Simulation summary

rVV10 gives a neutral native Mn interstitial in Ti₂MnTe₆ (P3̄m1) (supercell of 36 atoms) a near-Fermi-level density of states (DOS, window half-width ≈ 0.4 eV) of 0.674 states/eV per atom, a spin polarization around the Fermi energy of -8.46 %, a total magnetic moment per cell of 14.89 Bohr magnetons and a maximum spin magnetic moment on a single atom of 3.656 Bohr magnetons.

PBEsol predicts that a substitutional Pt impurity at the Rh site (next to 8 Al and 6 Rh) in Rh₄CuAl₃ (Pmmm) (1-in-16 replacement) has a near-Fermi-level density of states (DOS, window half-width ≈ 0.4 eV) of 0.381 states/eV per atom.

optPBE-vdW predicts that Ag substituting for Au (site 3 of 4) in Au4Ga3Sb3 (P3m1) (1 in 12) has a near-Fermi-level density of states (DOS, window half-width ≈ 0.4 eV) of 0.374 states/eV per atom.

BEEF-vdW predicts that neutral interstitial N in Sc₄As₂SeS (P2/m) (supercell of 32 atoms) has a near-Fermi-level density of states (DOS, window half-width ≈ 0.4 eV) of 0.398 states/eV per atom.

r²SCAN+SOC gives a substitutional Lu impurity at the Y site (3-fold site) in Y₃InN₂ (P6₃/mmc) (1-in-18 replacement) a near-Fermi-level density of states (DOS, window half-width ≈ 0.4 eV) of 0.332 states/eV per atom.

PBEsol gives a substitutional Pb impurity at the Sb site in Y₈Sb₃PTe₄ (R3̄m) (1-in-6 replacement) a near-Fermi-level density of states (DOS, window half-width ≈ 0.4 eV) of 0.376 states/eV per atom.

LDA gives Sc₄GeSe₃ (I4/mmm) a near-Fermi-level density of states (DOS, window half-width ≈ 0.4 eV) of 0.440 states/eV per atom.

PBEsol predicts that YCo₃Cu₂ (P6/mmm) has a near-Fermi-level density of states (DOS, window half-width ≈ 0.4 eV) of 0.918 states/eV per atom, a spin polarization around the Fermi energy of -50.93 % and a maximum spin magnetic moment on a single atom of 1.337 Bohr magnetons.

HSE06 predicts that a substitutional Cs impurity at the Ba site (site 2 of 3) in Ba₃LaTi₄O₁₂ (P4/mmm) (1-in-6 replacement) (remark: doubtful: the cells may differ in a second way, such as a distortion that only some of them made, so their differences needn't come from the stated change) has a near-Fermi-level density of states (DOS, window half-width ≈ 0.4 eV) of 0.135 states/eV per atom.

TM gives Ba₄BiSe₂ (I4₁/amd) a near-Fermi-level density of states (DOS, window half-width ≈ 0.4 eV) of 0.663 states/eV per atom.

PBEsol gives Si substituting for Al in C15 ScAl2 (Fd-3m) (1 in 16) a near-Fermi-level density of states (DOS, window half-width ≈ 0.4 eV) of 0.513 states/eV per atom.

optB88-vdW predicts that Y3Zn4Al7 (C2/m) has a near-Fermi-level density of states (DOS, window half-width ≈ 0.4 eV) of 0.373 states/eV per atom.

HSE06 predicts that a substitutional Pb impurity at the Sn site in fluorite-type PtSn₂ (Fm3̄m) (1-in-16 replacement) has a near-Fermi-level density of states (DOS, window half-width ≈ 0.4 eV) of 0.294 states/eV per atom.

HISS gives a neutral Ti antisite on the Mo site (next to 6 Mo and 2 Ti) in TiMo₈ (I4/mmm) (supercell of 27 atoms) a near-Fermi-level density of states (DOS, window half-width ≈ 0.4 eV) of 0.422 states/eV per atom.

PBEsol gives a neutral N monovacancy (site 1 of 6) in HfZr₄NbN₆ (P3m1) (supercell of 36 atoms) a near-Fermi-level density of states (DOS, window half-width ≈ 0.4 eV) of 0.345 states/eV per atom.

LDA predicts that In₃Te (R3̄m) has a near-Fermi-level density of states (DOS, window half-width ≈ 0.4 eV) of 0.426 states/eV per atom.

r²SCAN+SOC predicts that Rb substituting for Ba (12-fold site) in Ba4As (R-3m) (1 in 28) has a near-Fermi-level density of states (DOS, window half-width ≈ 0.4 eV) of 1.024 states/eV per atom.

HSE06 gives La₂Rh₃PdGa₄ (C222) a near-Fermi-level density of states (DOS, window half-width ≈ 0.4 eV) of 0.510 states/eV per atom.

HSE06 predicts that Pb substituting for Cr in Cr3Ge (Pm-3n) (1 in 24) has a near-Fermi-level density of states (DOS, window half-width ≈ 0.4 eV) of 0.529 states/eV per atom.

HSE06 gives Fe substituting for Co (next to 2 Co, 4 Cr and 6 Hf) in HfCrCo (Amm2) (1 in 12) a near-Fermi-level density of states (DOS, window half-width ≈ 0.4 eV) of 0.581 states/eV per atom.

HSE06 predicts that a neutral vanadium antisite on the Ga site in VRu₂Ga (Fm3̄m) (supercell of 32 atoms) has a near-Fermi-level density of states (DOS, window half-width ≈ 0.4 eV) of 0.532 states/eV per atom.

HSE06 gives a substitutional Au impurity at the Pt site (next to 6 Te) in mitrofanovite Pt₃Te₄ (1-in-12 replacement) a near-Fermi-level density of states (DOS, window half-width ≈ 0.4 eV) of 0.299 states/eV per atom.

LDA predicts that a neutral Pd vacancy in HfPd2P2 (P-3m1) (30-atom cell) has a near-Fermi-level density of states (DOS, window half-width ≈ 0.4 eV) of 0.560 states/eV per atom.

LDA gives a neutral Au monovacancy in Au₄Ag₄Sn (I4/mmm) (supercell of 27 atoms) a near-Fermi-level density of states (DOS, window half-width ≈ 0.4 eV) of 0.291 states/eV per atom.